First-principles data

| compound | system | theory | remark | result |
|---|---|---|---|---|
| SiO2 on Si(001) (model 4) | O atom (bonded to 1 H at 0.96 Å and 1 Si at 1.61 Å with an angle of 120°; 3.3 Å into the amorphous SiO2 from the interface) in a stack | hybrid DFT (HSE06) | one small model of the interface | ground-state intrinsic atomic orbital charge q_IAO of O -0.84 e |
| Ti at the Σ11 (113)[1-10] symmetric tilt grain boundary in fcc Ir | one solute atom per 0.86 nm² | RPBE | the same calculation in r2SCAN missed its lab check | segregation energy at the most stable site, relative to a substitutional site in bulk Ir (negative = favorable segregation) 0.00 eV |
| the reactant complex of the gas-phase abstraction Ru(CH2CHCHCH2)(PhEt) + OH → Ru(cyclo[C(CH2CH2)CHCHCHCHCH])(CH2CHCHCH2) + H2O | doublet; PhEt: ethylbenzene | ωB97X-D3(BJ) | - | molar entropy at 298 K and 1 bar referenced to the isolated reactants -119.7 J/(mol K); internuclear distance R(Ru–O) of the additional bond between the two reactant fragments 1.94 Å; order of the additional ruthenium-oxygen bond between the two reacting species from Mayer analysis 0.81; sum of Hirshfeld charges on the atoms of the first reactant 0.30 e; Nα − Nβ on the first reactant fragment 0.97 |
| SiN(C(CH3)(NCH3))(CH3) adsorbed on Sc/Si-terminated ScSi(010) (axes c < a < b) | - | rev-vdW-DF2 | this method missed its lab check; the program warned about an electronic state | formation energy w.r.t. CH₄(g) + NH₃(g) + SiH₄(g) + H₂(g) 2.45 eV |